c-BN, Mg replacing B, charge +1, spin 1, about C3v symmetry, nucleus: B with 4 N at 1.56 to 1.57 Å, 2.77 Å from the atom with the most spin, mean of 3 alike
functional: r2SCAN on HSE06 geometries
remark: probably depends on the cell's size; in a test radical the isotropic part was over 25% off the all-electron value
¹¹B Fermi contact term A_iso: -2.65 MHz
¹¹B anisotropic hyperfine constant b (A∥ = a + 2b): 0.20 MHz